Simulation summary

Si(001)-(2×1) surface covered with adsorbed hydrogen, band of the wag of GeH2 bonded to two Si (mixed with the twist of GeH2 bonded to two Si; one mode per cell) at the reacting site before the step H* + H* → H2(g) (with both atoms from the first of two neighbouring top atoms that aren't dimerised (SiH-H and GeH-H); each site atom also has an outer H), cell area 2.4 nm² by DFT-PBEsol (remark: not checked against measurements) → infrared intensity (per cell, field normal to the surface) 0.0 km/mol
α-cristobalite SiO2(101) with 4.9 single silanols per nm², band of the symmetric C-H stretch of CH2 bonded to two C (one mode per cell) at the reacting site after the step O-H* + Ru(EtCp)(dmpd) → O-Ru(EtCp)* + Hdmpd (dmpd = 2,4-dimethylpentadienyl), 1.6 nm² cell by r²SCAN+rVV10 (remark: not checked against measurements; the product may have lower forms) → infrared intensity (per cell, field normal to the surface) 23 km/mol
hydroxylated alpha-Al₂O₃ (0001) carrying 15.3 × 10¹⁴ bridging OH/cm², band of the bend of OH bonded to two Al (mixed with the bend of OH bonded to two Al and Hf; the higher in wavenumber of 2 such; 5 modes per cell) at the reacting site after the step O-H* + HfI4 → O-HfI3* + HI, cell area 1.4 nm² by r²SCAN+rVV10 (remark: not checked against measurements; the product may have lower forms) → infrared intensity (per cell, field normal to the surface) 38 km/mol
clean Ru(0001), band of the rock of CH3 bonded to three Ru (the lower in wavenumber of 2 such; one mode per cell) at the reacting site before the step Me* + H* → CH4 (earlier: CH4 dissociates at a bond to H), cell area 1.0 nm² by rev-vdW-DF2 (remark: not checked against measurements) → infrared intensity (per cell, field normal to the surface) 0.1 km/mol
OH/H-terminated Ge(100)-(2×1) (one of each per dimer, all OH on the same side of the dimer row), band of the antisymmetric C-H stretch of CH2 bonded to C and N (2 modes per cell) at the reacting site after the step O-H* + Hf(NEtMe)4 → O-Hf(NEtMe)3* + HNEtMe, cell area 1.3 nm² by DFT-PBEsol (remark: not checked against measurements; the product may have lower forms; rough, from few k-points) → infrared intensity (per cell, summed over both in-plane directions) 58 km/mol